Computed values

r2SCAN predicts that Mn3Fe2CoNi3 (P4mm) has a density of 7.80 g/cc, a ΔE vs. competing phases of 22 meV atom⁻¹, an atomization energy per atom of 4.42 eV atom⁻¹ and a density of states at the Fermi level of 0.53 per eV per atom.
r2SCAN gives ordered inverse spinel Zn2SnO4 (P4122, No. 91) (spin polarization neglected) a density of 6.41 g/cc and an atomization energy per atom of 4.21 eV atom⁻¹. Experiment gives Zn2SnO4 (spinel, Fd-3m) a density of 6.393 g/cm³ (X-ray density).
r2SCAN predicts that Dy1 Ge2 Ni1 (Immm, No. 71) has a density of 8.76 g/cc, a ΔE vs. competing phases of 9 meV atom⁻¹ and a density of states at the Fermi level of 0.36 per eV per atom.
r2SCAN gives Co1 Mn3 Ni2 (P4/mmm, No. 123) a density of 7.77 g/cc, a ΔE vs. competing phases of 9 meV atom⁻¹, an atomization energy per atom of 4.23 eV atom⁻¹ and a density of states at the Fermi level of 0.16 per eV per atom.
r2SCAN gives anatase HfO2 a density of 8.32 g/cc and an atomization energy per atom of 7.78 eV atom⁻¹. In experiments on HfO2 (monoclinic, P21/c), the cohesive energy is 7.81 eV per atom (atomization enthalpy at 298 K, thermochemical cycle). In experiments on HfO2 (phase not stated), the density is 10.2 g/cm³.
r2SCAN predicts that B6 Ta2 Zr1 (P6/mmm, No. 191) has a density of 10.09 g/cc, a ΔE vs. competing phases of 30 meV atom⁻¹, an atomization energy per atom of 7.35 eV atom⁻¹ and a density of states at the Fermi level of 0.21 per eV per atom.
r2SCAN predicts that Ca4 O12 Pb1 Ti3 (P-1, No. 2) has a density of 4.97 g/cc, a ΔE vs. competing phases of 32 meV atom⁻¹ and an atomization energy per atom of 6.01 eV atom⁻¹.
r2SCAN predicts that S5 Se2 Te1 Zn8 (C2, No. 5) has a density of 4.72 g/cc, a ΔE vs. competing phases of 21 meV atom⁻¹ and an atomization energy per atom of 2.99 eV atom⁻¹.
r2SCAN gives Co2 Fe3 Mn3 Ni4 (Pmm2, No. 25) a density of 7.94 g/cc, a ΔE vs. competing phases of 47 meV atom⁻¹, an atomization energy per atom of 4.50 eV atom⁻¹ and a density of states at the Fermi level of 0.77 per eV per atom.
r2SCAN gives Fe11Co7Al2 (P4/mmm) a density of 7.80 g/cc, a ΔE vs. competing phases of 18 meV atom⁻¹ and a density of states at the Fermi level of 0.34 per eV per atom.
r2SCAN predicts that B4 In1 Ti3 (P-6m2, No. 187) has a density of 5.58 g/cc, a ΔE vs. competing phases of 7 meV atom⁻¹, an atomization energy per atom of 6.06 eV atom⁻¹ and a density of states at the Fermi level of 0.26 per eV per atom.
r2SCAN predicts that hexagonal ZrO (P-62m, No. 189) has a density of 6.92 g/cc, a ΔE vs. competing phases of -42 meV atom⁻¹, an atomization energy per atom of 7.17 eV atom⁻¹ and a density of states at the Fermi level of 0.02 per eV per atom.